CrTiNbN$_3$ in I4mm, tetragonal by LDA (remark: not the ground state) -> magnetic moment per atom 0.31 Bohr magnetons per atom
CuHg$_2$GaS$_4$ in Aem2, orthorhombic by SevenNet-l3i5 (machine-learned potential) -> average volume per atom 22.7 Å³ per atom
SnZn$_2$F$_6$ in P-62m, hexagonal by r²SCAN -> average volume per atom 13.9 Å³ per atom
Ni$_2$PtAl$_3$ in P3m1, trigonal by mBEEF -> average volume per atom 13.2 Å³ per atom